Calculated properties

Within MACE-MPA-0 (machine-learned potential), Si3GeSn2 (Imm2, no. 44) (+2% (001) biaxial strain) is found to have an average volume per atom of 25.7 Å³ per atom.
Within HSE06 hybrid DFT, cadmium zinc telluride (CdZnTe2) (P3m1, no. 156) (-2.4% biaxial strain parallel to (0001), zero out-of-plane strain) is found to have a theoretical minimum direct band gap of 1.562 eV.
In3P2As (Imm2) was studied in GFN1-xTB (tight binding), where its average volume per atom equals 27.0 Å³ per atom.
Fe2CoPd intermetallic (P4/mmm, no. 123) (-2.4% (001) biaxial strain) was studied in DFT (PBE), where its lattice parameter along the a axis equals 2.677 Å, its lattice parameter c equals 6.959 Å, its calculated density equals 9.227 g/cm^3, its mean nearest-neighbour distance equals 2.509 Å, its shortest Fe nearest-neighbour distance equals 2.453 Å and its longest Fe bond length in the first coordination shell equals 3.122 Å.